As<sub>2</sub>Ga<sub>3</sub>P (space group P3m1) (at 6 GPa) was studied in PBE, where its atomic volume equals 21.1 Å3/atom.